Computed values

| crystal | system | theory | remark | mean out-of-plane polar cation-anion offset in the bulk [Å] |
|---|---|---|---|---|
| TiN(001)/P4mm-BaTiO3(001)/TiN(001) capacitor under short-circuit boundary conditions | 17 cation planes thick, ending in BaO, rock-salt TiN strained to fit the film, abrupt single-domain model | r²SCAN+rVV10 | not checked against measurements | 0.14 |